Q: What does HSE06 ΔSCF give for a Si atom (bonded to 2 O at 1.59 to 1.61 Å, 1 Cl at 2.10 Å and 1 Si at 2.38 Å; bonded to the added Cl; 0.6 Å into the Si from the interface) at a regular Si-Si bond with added H and Cl (charge 0; 1.0 Å into the Si from the interface) in a stack of SiO2/Si(001) (model 2) (remark: atoms' shifts narrowly missed their lab check; one small model of the interface; the frozen core made Si's shifts 12% too large in test molecules)?
A: The core-level Si 2p binding-energy shift (relative to the same atom without the defect) is 1.00 eV.